Simulation summary

Ca2P2S6 (C2/m)
functional: HSE06
calculated least direct gap: 3.64 eV
calculated band gap with spin-orbit coupling: 3.64 eV

Ir4FeLa2P3 (P-4m2)
functional: r2SCAN
states at the Fermi level: 0.31 per eV per atom

SnCuTi (P6_3/mmc)
functional: r2SCAN
mean Bader basin volume (Ti): 12.1 Å³
mean Bader basin volume (Cu): 15.2 Å³
mean Bader basin volume (Sn): 22.6 Å³

Zn3Rh4Mo (P4/mmm)
functional: r2SCAN
states at the Fermi level per eV per atom of its element (Mo 4d): 1.09
states at the Fermi level per eV per atom of its element (Rh 4d): 0.34
states at the Fermi level per eV per atom of its element (Zn 3d): 0.008